| formula | system | method | remark | result |
|---|---|---|---|---|
| substrate-free Hf0.5Zr0.5O2 film with a thickness of 8 cation layers, cut parallel to the (011) plane of the polar Pca21 crystal | polar axis: c, ordering: alternate Hf and Zr planes, cell area: 37 Å², adsorbed per face: 1 H2O/cell, positive-to-negative face transfer: 1 H⁺/cell | LDA on r2SCAN+rVV10 geometries | not checked against measurements; rough, as the bare film leaves this phase | cumulative H2O adsorption energy per cell on the initially bare film (negative if energetically favoured) -3.283 eV |
| a free-standing (111) film of 5 cation layers cut from polar orthorhombic (Pca21) HfO2 | polar axis c, with 5 H2O taken up on each face per 45 Å² cell | LDA on r2SCAN+rVV10 geometries | the same calculation in r2SCAN+rVV10 missed its lab check; includes the effect of the field from its faces' net charge | ΔE per adsorbed H2O with respect to the clean film (negative when adsorption is favored) -1.459 eV |
| substrate-free ZrO2 film with a thickness of 8 cation layers, cut parallel to the (011) plane of the polar Pca21 crystal | polar c axis, 38 Å² surface cell with 2 H2O adsorbed per face and 1 H⁺ moved from the P+ face to the P− face | r2SCAN+rVV10 | not checked against measurements; rough, as the bare film leaves this phase | cumulative H2O adsorption energy per cell on the initially bare film (negative if energetically favoured) -5.565 eV |
| (0001) slab in vacuum with 3 cation layers cleaved from bulk wurtzite AlN (space group P6_3mc) | 2×2 supercell, 3 OH⁻ adsorbed on the positive surface and as many H⁺ on the negative surface per 33 Å² cell | PBEsol on r2SCAN+rVV10 geometries | not checked against measurements; rough, as the bare film leaves this phase | formation energy per pair of surface charges from the clean film and H2O (negative when energetically favoured) -2.744 eV |
| (0001) slab in vacuum with 2 cation layers cleaved from bulk wurtzite GaN (space group P6_3mc) | 2×2 cell, with 1 × (N³⁻ added on the positive face and N³⁻ taken off on the negative face) per 35 Å² cell, faces named by its polarization as cut | LDA on r2SCAN+rVV10 geometries | not checked against measurements; the film left that phase as it relaxed, and what it became depends on the search; the phase may yet survive in DFT; rough, as the bare film leaves this phase | energy change ΔE on adding charges to the faces of the bare film, per pair (negative if exothermic) 4.692 eV |
| (0001) slab in vacuum with 4 cation layers cleaved from bulk wurtzite ZnO (space group P6_3mc) | 2×2 supercell, 2 OH⁻ adsorbed on the positive surface and as many H⁺ on the negative surface per 36 Å² cell | PBEsol on r2SCAN+rVV10 geometries | not checked against measurements; rough, as the bare film leaves this phase | formation energy per pair of surface charges from the clean film and H2O (negative when energetically favoured) -1.522 eV |